interstitial hydrogen in amorphous indium gallium zinc oxide (In:Ga:Zn = 2:1:1), mean over sites
functional: HSE06 (relaxed in HSE06) + transition-state theory with r²SCAN prefactors
remark: a learned potential made the glass; not checked against measurements; in r2SCAN it would probably ionise first at some sites
log10 of the jump rate in Hz at 100 °C, lowest-barrier H hop between metal neighbours, charge state -1: 2.7

O vacancy holding one H in amorphous In-Ge oxide (In:Ge = 5:1), mean over sites
functional: HSE06 (relaxed in HSE06) + transition-state theory with r²SCAN prefactors
remark: a learned potential made the glass; not checked against measurements; in r2SCAN it would probably ionise first at some sites
log10 of the jump rate in Hz at 100 °C, lowest-barrier H hop between metal neighbours, charge state +1: -6.4
log10 of the jump rate in Hz at 250 °C, lowest-barrier H hop between metal neighbours, charge state +1: -1.0
log10 of the jump rate in Hz at 400 °C, lowest-barrier H hop between metal neighbours, charge state +1: 2.0

interstitial Cl in amorphous In-Ga-Zn oxide (In:Ga:Zn = 1:1:4), mean over sites
functional: r²SCAN + transition-state theory
remark: a learned potential made the glass; not checked against measurements; a lower hop is often missed; one hop doesn't show how mobile it is
log10 of the lowest-barrier Cl jump rate, s⁻¹, charge state -1, T = 100 °C: -8.2
log10 of the lowest-barrier Cl jump rate, s⁻¹, charge state -1, T = 250 °C: -2.4
log10 of the lowest-barrier Cl jump rate, s⁻¹, charge state -1, T = 400 °C: 0.8

interstitial fluorine in amorphous indium gallium zinc oxide (In:Ga:Zn = 2:3:1), mean over sites
functional: HSE06 (relaxed in HSE06) + transition-state theory with r²SCAN prefactors
remark: a learned potential made the glass; not checked against measurements; a lower hop is often missed; one hop doesn't show how mobile it is
log10 of the lowest-barrier F jump rate, s⁻¹, charge state -1, T = 100 °C: -2.0
log10 of the lowest-barrier F jump rate, s⁻¹, charge state -1, T = 250 °C: 2.3
log10 of the lowest-barrier F jump rate, s⁻¹, charge state -1, T = 400 °C: 4.6

interstitial hydrogen in amorphous indium tungsten zinc oxide (In:W:Zn = 3:1:2), mean over sites
functional: HISS + transition-state theory with r²SCAN prefactors
remark: a learned potential made the glass; not checked against measurements; in r2SCAN it would probably ionise first at some sites
log10 of the jump rate in Hz at 100 °C, lowest-barrier H hop between metal neighbours, charge state -1: 0.3
log10 of the jump rate in Hz at 250 °C, lowest-barrier H hop between metal neighbours, charge state -1: 4.0
log10 of the jump rate in Hz at 400 °C, lowest-barrier H hop between metal neighbours, charge state -1: 6.0

interstitial H in amorphous In-Zn oxide (In:Zn = 2:1), mean over sites
functional: HSE06 (relaxed in HSE06) + transition-state theory with r²SCAN prefactors
remark: a learned potential made the glass; not checked against measurements; leaves out hops that are too fast for the theory, which lowers the mean
log10 proton-transfer rate constant (s⁻¹) at 400 °C, O–H···O → O···H–O, lowest-barrier hop, q = +1: 8.1

V_O in amorphous Ga-Zn-O (Ga:Zn = 1:1 at. ratio), mean over sites
functional: DD-PBE0 + transition-state theory with r²SCAN prefactors
remark: a learned potential made the glass; not checked against measurements; leaves out hops that are too fast for the theory, which lowers the mean
log10 rate constant (s⁻¹) at 250 °C for the lowest-barrier vacancy migration step, q = +2: 4.8
log10 rate constant (s⁻¹) at 400 °C for the lowest-barrier vacancy migration step, q = +2: 6.6